Computed values

compound & space group & method & computed band gap [eV] \\
\hline
Ir6ZrU & P4/mmm & r²SCAN & 0.00 \\
MoSrBa2O6 & P21/c & HSE06 & 3.61 \\